First-principles data

When an m-ZrO$_2$ (-111) slab in vacuum (P21/c, 5 cation layers) (after replacement of 2 O with 2 NH per 44 Å² on each of the two surfaces) is calculated with one-shot HSE06 on r2SCAN+rVV10 orbitals and geometries (remark: not checked against measurements), the specific surface energy (mean of both faces, relative to the crystal and free NH3 and H2O at 0 K) is 1.7 J/m², the energy with respect to the bulk monoclinic (P21/c) phase and isolated NH$_3$ and H$_2$O molecules at 0 K is 478.4 meV per cation and the E(products) − E(reactants) per O replaced by NH when the bare slab reacts with NH$_3$ and liberates H$_2$O is 0.947 eV.
We ran r2SCAN+rVV10 on a free-standing (010) slab of polar orthorhombic (Pca21) Hf$_{0.5}$Zr$_{0.5}$O$_2$ with 6 cation layers (polarization along c, alternating Hf/Zr cation planes, 27 Å² surface cell with 2 O added per face in a peroxo configuration) (remark: not checked against measurements) and found that its specific surface energy (mean of both faces, relative to the crystal and free O2 at 0 K) is 2.3 J/m², its energy with respect to the bulk monoclinic (P21/c) phase and isolated O$_2$ at 0 K is 666.7 meV per cation, its bulk energy of the parent phase with respect to monoclinic P21/c bulk is 38.7 meV per cation, its adsorption energy per O atom as peroxide, relative to the bare film and O$_2$ (negative if favorable) is 0.059 eV, its absolute value of the vacuum-level discontinuity across the film is 0.01 eV and its ionization energy shift with respect to the bare film (referenced to the bulk band edge, average of both faces) is 1.69 eV.
We ran r2SCAN on r2SCAN+rVV10 geometries on a free-standing (110) film of 8 cation layers cut from monoclinic (P21/c) HfO2 (with 3 × (O replaced by NH) on each face per 38 Å² cell) (remark: not checked against measurements) and found that its specific surface energy (mean of both faces, relative to the crystal and free NH3 and H2O at 0 K) is 3.2 J/m², its energy with respect to the bulk monoclinic (P21/c) phase and isolated NH$_3$ and H$_2$O molecules at 0 K is 938.8 meV per cation and its E(products) − E(reactants) per O replaced by NH when the bare slab reacts with NH$_3$ and liberates H$_2$O is 1.194 eV.
When a free-standing (001)-oriented anatase TiO$_2$ film (I41/amd, 6 cation layers thick) (3 adsorbed H$_2$O per face in a 2×2 cell (57 Å²)) is calculated with r2SCAN on r2SCAN+rVV10 geometries (remark: the same calculation in r2SCAN+rVV10 missed its lab check), the specific surface energy (mean of both faces, relative to the crystal and free H2O at 0 K) is 0.2 J/m² and the adsorption energy per H$_2$O relative to the bare film (negative if favorable) is -1.199 eV.